First-principles data

Crystal & System & Functional & Remark & Result \\
\hline
aqueous cleavage of the B-O bond of B(OH)F-OSi(OH)3 (a cluster model of borosilicate glass) by two HF & 3 extra explicit H2O, [preassociated etchant] = 1 M, associative mechanism & PBE0-D3(BJ)/SMD//B3LYP-D4 & this method missed its lab check & ΔG of the reactant complex vs. separated reactants (25 °C) 16.3 kJ/mol; first transition-state free energy with respect to infinitely separated reactants (boron–fluorine bond formation and hydrogen transfer, 25 °C) 41.1 kJ/mol; Gibbs free energy of the intermediate (adduct) relative to the separated reactants at 25 °C -11.4 kJ/mol; product-complex free energy at 25 °C, referenced to the free reactants -29.0 kJ/mol \\
reaction in water of the H2F3⁻ anion with the silicon nitride model compound Si(OH)F2-NHSiH3 to break the Si–N bond & 3 additional explicit water molecules, 1 M etchant, associative mechanism & ωB97M-V/C-PCM//B3LYP-D4 & this method missed its lab check & ΔG of the reactant complex vs. separated reactants (25 °C) 18.4 kJ/mol; Gibbs free energy of the first transition state (Si-F bond formation) relative to the separated reactants at 25 °C 30.2 kJ/mol; relative free energy ΔG of the adduct IM1 at 25 °C (separated reactants taken as zero) 12.6 kJ/mol; TS2 free energy vs. free reactants (2 H transfers, 25 °C) 16.9 kJ/mol; ΔG(separated reactants → adduct Int2) at 25 °C -11.5 kJ/mol; product-complex free energy at 25 °C, referenced to the free reactants -46.1 kJ/mol \\
HF2⁻ attack on a Si(OH)3-N(CH3)SiH3 cluster representing SiCN with Si–N bond rupture in aqueous medium & 3 additional explicit water molecules, 1 M etchant, associative mechanism & LC-ωPBE-D3(BJ)/SMD//B3LYP-D4 & this method missed its lab check & ΔG of the reactant complex vs. separated reactants (25 °C) 11.7 kJ/mol; Gibbs free energy of the first transition state (Si-F bond formation) relative to the separated reactants at 25 °C 56.5 kJ/mol; Gibbs free energy of the intermediate (adduct) relative to the separated reactants at 25 °C -5.7 kJ/mol; G(TS2) − G(separated reactants) for the Si–N bond-breaking step at 25 °C -1.6 kJ/mol; product-complex free energy at 25 °C, referenced to the free reactants -28.8 kJ/mol \\
the aqueous cleavage of the Si-N bond of Si(OH)3-NHSiH3 (a cluster model of silicon nitride) by H3PO4 & 1 further explicit water, etchant at 1 mol/L, associative path & PBE0-D3(BJ)/SMD//B3LYP-D4 & this method missed its lab check & ΔG of the reactant complex vs. separated reactants (25 °C) 7.1 kJ/mol; Gibbs free energy of the first transition state (Si-O bond formation) relative to the separated reactants at 25 °C 32.2 kJ/mol; Gibbs free energy of the intermediate (adduct) relative to the separated reactants at 25 °C -6.5 kJ/mol; G(TS2) − G(separated reactants) for the Si–N bond-breaking step at 25 °C 13.1 kJ/mol; product-complex free energy at 25 °C, referenced to the free reactants -44.7 kJ/mol \\
the aqueous cleavage of the Si-C bond of Si(OSiH3)(OH)2-CH3 (a cluster model of a low-k organosilicate) by H3PO4 & 3 further explicit waters, etchant at 1 mol/L, direct path with no adduct & ωB97M-V/SMD//B3LYP-D4 & this method missed its lab check & ΔG of the reactant complex vs. separated reactants (25 °C) 15.4 kJ/mol; relative Gibbs energy of the TS referenced to separated reactants (Si–O bond forms, Si–C bond breaks, 3 H transfers, 25 °C) 180.4 kJ/mol; product-complex free energy at 25 °C, referenced to the free reactants -78.1 kJ/mol \\
OH⁻ attack on an Al(OH)2(H2O)-PH2 cluster representing AlP with Al–P bond rupture in aqueous medium & 3 extra explicit H2O, [etchant] = 1 M, hydrolysis pathway & LC-ωPBE-D3(BJ)/SMD//B3LYP-D4 & this method missed its lab check; includes the metal's uptake of water; the metal may hold too few waters & ΔG of the reactant complex vs. separated reactants (25 °C) -59.8 kJ/mol; Gibbs energy of the first transition state relative to the separated reactants, Al-P breaks, 25 °C -21.1 kJ/mol; ΔG(INT) vs. separated reactants, bond cleaved and no new non-water ligand on the metal, 25 °C -45.9 kJ/mol; product-complex free energy at 25 °C, referenced to the free reactants -129.8 kJ/mol \\
the aqueous oxidation of the Ge-Ge bond of GeH(OH)2-GeH3 (a cluster model of germanium) by H2O2 with HF & 3 further explicit waters, etchant at 1 mol/L, its parts already together, multistep oxidation & LC-ωPBE-D3(BJ)/SMD//B3LYP-D4 & this method missed its lab check & ΔG of the reactant complex vs. separated reactants (25 °C) 20.2 kJ/mol; first transition-state free energy with respect to infinitely separated reactants (germanium–oxygen bond formation and hydrogen transfer, 25 °C) 115.2 kJ/mol; relative free energy ΔG of the adduct IM1 at 25 °C (separated reactants taken as zero) 45.3 kJ/mol; ΔG of TS2 vs. separated reactants (Ge–F formation, 25 °C) 100.1 kJ/mol; ΔG(separated reactants → adduct Int2) at 25 °C 85.6 kJ/mol; Gibbs energy of the third transition state relative to the separated reactants (Ge-O forms, Ge-Ge breaks, O-O breaks and 2 H transfers, 25 °C) 146.6 kJ/mol \\
the aqueous cleavage of the Si-N bond of SiH(OH)2-NHSiH3 (a cluster model of silicon nitride) by two HF & 3 further explicit waters, etchant at 1 mol/L, its parts already together, associative path & ωB97M-V/SMD//B3LYP-D4 & this method missed its lab check & ΔG of the reactant complex vs. separated reactants (25 °C) 27.0 kJ/mol; Gibbs free energy of the first transition state (Si-F bond formation) relative to the separated reactants at 25 °C 46.0 kJ/mol; Gibbs free energy of the intermediate (adduct) relative to the separated reactants at 25 °C -13.9 kJ/mol; product-complex free energy at 25 °C, referenced to the free reactants -47.5 kJ/mol \\